r2SCAN predicts that niobium vanadium boride (NbVB<sub>4</sub>) (Immm, #71) has a Curie–Weiss θ of 171 K.
r²SCAN+SOC gives La2ScVO6 (P21/c) a V orbital moment for magnetization along [1 0 −0.30] of -0.035 μ_B.
r²SCAN+SOC predicts that the V-Mn-Ni-Pt compound VMnNiPt (Pmmm, #47) has a Ni orbital moment for magnetization along the a axis of 0.012 μ_B.
r²SCAN+SOC predicts that the Ti-Mn-Co-Ga compound TiMnCoGa (Pmmm, #47) has a magnetocrystalline anisotropy K of 0.77 MJ/m³ and an E<sub>MAE</sub> of 0.13 meV per magnetic atom.
HSE06+SOC predicts that electrons in CaPtGe2 (Immm) has a maximum PF/τ at 600 K of 1.4 ×10¹⁰ W/(m K² s).
r2SCAN gives Cd5ZnO6 (C2/m) an rms displacement of Cd along the a axis at 298 K of 0.077 Å, an rms displacement of Cd along the b axis at 298 K of 0.076 Å, a root mean square atomic displacement (Cd, ∥ c, 298 K) of 0.077 Å, an rms displacement of Zn along the a axis at 298 K of 0.085 Å, an rms displacement of Zn along the b axis at 298 K of 0.095 Å and a root mean square atomic displacement (Zn, ∥ c, 298 K) of 0.085 Å.
HSE06 predicts that amorphous Sb24S76 (remark: a learned potential made the glass; the network and its density may be an artifact of the potential) has a calculated band gap E<sub>g</sub> excluding band-tail states of 2.502 eV.
r²SCAN with HSE06 band edges predicts that a lanthanum substitutional on barium (La_Ba) in orthorhombic BaNiO2 (Cmcm) (at the chemical potential limit most favorable to the defect) (remark: further charges may be stable) has a defect formation energy at the valence band maximum (q = +1) of -0.32 eV.
HSE06+SOC predicts that lanthanum copper magnesium sulfide (LaCuMg<sub>2</sub>S<sub>4</sub>) (Cmcm, #63) has an intrinsic S at T = 900 K (DOS scattering model) of -1037 uV/K.
r²SCAN+rVV10 gives yttrium platinum gold selenide (Y<sub>4</sub>PtAuSe<sub>2</sub>) (P2/m, #10) a net spin moment of 0.00 μB/atom.
r2SCAN predicts that anhydrite (calcium sulfate) (at 600 K) has a median mean free path of heat-carrying phonons of 6.1 nm and a median lifetime of heat-carrying phonons of 1.8 ps.
r²SCAN shifted to the HSE06 gap gives KNO (C2/m, #12) an Abbe coefficient of 25.
r2SCAN predicts that Cu2SnS2 (Pm) has a Cu root mean square displacement (1D RMSD) at 298 K of 0.186 Å, a Sn root mean square displacement (1D RMSD) at 298 K of 0.133 Å and a S root mean square displacement (1D RMSD) at 298 K of 0.135 Å.
r²SCAN with HSE06 band edges predicts that Nb on Zr's site in Ca2HfZrO6 (P21/c) (in the growth that favours it most) (remark: further charges may be stable) has a defect formation energy with E<sub>F</sub> halfway between the VBM and CBM of -0.95 eV.
r²SCAN+SOC gives the Zr-Fe-Co compound ZrFeCo (Imma, #74) a Zr orbital magnetic moment (spin quantization axis along c) of -0.027 μ_B, a Fe orbital magnetic moment (spin quantization axis along c) of 0.056 μ_B and a Zr orbital magnetic moment (spin quantization axis along b) of -0.020 μ_B.
HSE06+SOC predicts that mobile holes (h⁺) in Ti-Co-Bi compound TiCoBi (F-43m, #216) has a 900 K Seebeck coefficient when doped to 1e+18 carriers per cubic centimeter of 536 uV/K, a 900 K Seebeck coefficient when doped to 1e+19 carriers per cubic centimeter of 560 uV/K, a 900 K Seebeck coefficient when doped to 1e+20 carriers per cubic centimeter of 367 uV/K and a 900 K Seebeck coefficient when doped to 1e+21 carriers per cubic centimeter of 191 uV/K.